Calculated properties

compound; space group; case; method; result
Li3SbO4; I4/mmm; -; GGA-PBE; computed band gap E_g 1.96 eV
trigonal Cd4Hg2STe5; P3m1; -1% uniaxial strain along [0001]; GGA-PBE; "strain energy E_s 0.593 meV/atom; uniaxial stress σ (positive in tension) -0.492 GPa"